Task: estimate the rev-vdW-DF2 result for a bilayer of BiTeI (I-Bi-Te from the bottom) on BiTeI (Te-Bi-I from the bottom) in AbC CbA stacking (sites lettered from the bottom, anions in capitals) (remark: not checked against measurements; sensitive to the choice of valence shells).
Answer: total energy relative to the AbC AcB stacking 79.03 meV per unit cell and van der Waals gap (distance between facing atomic planes) 3.986 Å

Q: What does LDA give for a PtSSe (Se-Pt-S from the bottom) on PtSe2 bilayer with the top layer displaced halfway from the AbC AcB toward the AbC BaC stacking (sites lettered from the bottom, anions in capitals, strained to a common lattice) (remark: not checked against measurements)?
A: The total energy relative to the AbC AcB stacking is 32.46 meV per unit cell, the van der Waals gap (distance between facing atomic planes) is 2.870 Å and the dipole potential step (upper vacuum relative to lower vacuum) is -653.2 mV.

Task: estimate the LDA result for SnSSe stacked AbC BaC on a ZrS2 layer, its Se side down and S side up (Se-Sn-S) (sites lettered from the bottom, anions in capitals, strained to a common lattice) (remark: not checked against measurements).
Answer: total energy relative to the AbC AcB stacking 24.69 meV per unit cell, van der Waals gap (distance between facing atomic planes) 2.954 Å, dipole potential step (upper vacuum relative to lower vacuum) -256.2 mV, interlayer shear mode (SM) frequency for rigid layers 11.7 cm^-1 and rigid-layer breathing mode frequency 35.2 cm^-1

Task: estimate the optB86b-vdW result for a bilayer of BiTeCl (Te-Bi-Cl from the bottom) in AbC BaC stacking (sites lettered from the bottom, anions in capitals) (remark: not checked against measurements; sensitive to the choice of valence shells).
Answer: total energy relative to the AbC AcB stacking -5.87 meV per unit cell and van der Waals gap (distance between facing atomic planes) 2.966 Å